compound	system	theory	remark	energy change on desorption [eV]
otherwise adsorbate-free GaAs(110) surface	reaction H* → H(g) (desorption of a radical) at a surface Ga atom, adjacent to a bare arsenic site, in-plane cell area 1.35 nm²	HSE06-D3(BJ)//r2SCAN+rVV10	not checked against measurements	1.51
4H-SiC (11-20) surface with the remaining sites H-covered	reaction CH3* → CH3(g) (desorption of a radical) at a surface Si atom, with an H-terminated C neighbour, 1.07 nm² supercell	r2SCAN+rVV10	not checked against measurements	3.61